DFT results

With DFT-LDA, we obtain for In2GaAlP4 [P-4m2] a computed widest gap near the Fermi level of 1.107 eV and a computed gap between filled and empty levels of 1.107 eV. When Al0.25Ga0.25In0.5P (alloy, F-43m) is measured, the band gap is 2.25 eV (disordered alloy, at direct-indirect crossover composition).
With DFT (PBE), we obtain for an As atom occupying a Si lattice site (next to 3 Cr, 5 Ge and 2 W) in Cr1 Ge2 Si2 W1 [Amm2] (1 out of 12) a density of states within about 0.4 eV of the Fermi level of 0.269 states/eV per atom.
With vdW-DF-C09, we obtain for the neutral C vacancy in cubic Ti2C (24-atom simulation cell) a density of states within about 0.4 eV of the Fermi level of 0.721 states/eV per atom.
Calculations on the (010) surface plane of Na2 O2 Pb1 [P2_12_12_1] (13.5 Å slab) with DFT (PBEsol) yield an ionization energy of 4.00 eV.
Calculations on an As atom occupying a Te lattice site in a sheet of Mo1 Te2 (x_As = 12.5%) with DFT (PBE) yield a height between the outermost atoms of 3.744 Å.
With DFT (PBE), we obtain for Al1 Lu1 O3 [R-3c] a formation energy of -3.22 eV per atom.
Calculations on the neutral Si vacancy (next to 4 Si) in C1 Si3 [R3m] (28-atom host supercell, Si-rich regime) with DFT (PBE) (remark: doubtful: it includes the strain energy of another functional's geometry) yield a formation energy of -1.96 eV.
Calculations on the neutral Al vacancy in Al1 Ga3 N3 P1 [P3m1] (32-atom host supercell, chemical potentials taken from the elemental phases) with SevenNet-l3i5 (machine-learned potential) yield a formation energy of 1.04 eV.